Simulation summary

Within PW91, rock-salt zirconium carbide (under 4 GPa) is found to have a N(E) within ~0.2 eV of E_F of 0.149 states/eV per atom.

Within GGA-PBEsol, tetragonal TaTiHf₂N₄ (space group I4̄m2) is found to have a N(E) within ~0.2 eV of E_F of 0.394 states/eV per atom, a Voigt–Reuss–Hill shear modulus of 170.9 GPa, a Young's modulus E in the Hill approximation of 431.5 GPa, an elastic stiffness constant C11 of 675.7 GPa, an elastic stiffness constant C12 of 118.4 GPa and an elastic stiffness constant C13 of 116.5 GPa.

GaCu2 (space group I4/mmm) was studied in PW91, where its N(E) within ~0.2 eV of E_F equals 0.246 states/eV per atom and its average v_F equals 11.01 10⁵ m/s.

Within SCAN, hcp titanium is found to have a N(E) within ~0.2 eV of E_F of 0.916 states/eV per atom and an average v_F of 3.024 10⁵ m/s.

Within GGA-PBE, diamond cubic tin is found to have a N(E) within ~0.2 eV of E_F of 0.082 states/eV per atom.

Within DFT-LDA, cubic Al₆Ca (space group Pm3̄m) is found to have a N(E) within ~0.2 eV of E_F of 0.242 states/eV per atom.

C54 titanium disilicide (space group Fddd) was studied in GGA-PBE, where its N(E) within ~0.2 eV of E_F equals 0.374 states/eV per atom.

rock-salt scandium monosulfide (space group Fm3̄m) was studied in GGA-PBEsol, where its N(E) within ~0.2 eV of E_F equals 0.505 states/eV per atom, its average v_F equals 7.514 10⁵ m/s, its Voigt–Reuss–Hill shear modulus equals 60.21 GPa, its Young's modulus E in the Hill approximation equals 153.0 GPa, its elastic stiffness constant C11 equals 274.2 GPa and its elastic stiffness constant C12 equals 29.33 GPa.

tetragonal NbVHfN₃ (space group I4mm) (using the HfTiNbN₃ cell parameters) was studied in r²SCAN, where its N(E) within ~0.2 eV of E_F equals 0.539 states/eV per atom.

B1 vanadium carbide was studied in r²SCAN, where its N(E) within ~0.2 eV of E_F equals 0.545 states/eV per atom and its average v_F equals 4.848 10⁵ m/s.

Within revPBE, hexagonal close-packed rhenium (-1.2% (0001) biaxial strain) is found to have a N(E) within ~0.2 eV of E_F of 0.741 states/eV per atom.

L12 Ag₃Mg (-2.4% (001) biaxial strain) was studied in GGA-PBE, where its N(E) within ~0.2 eV of E_F equals 0.282 states/eV per atom, its average v_F equals 11.97 10⁵ m/s and its mean in-plane stress σ_∥ (positive = tensile) equals -1.637 GPa.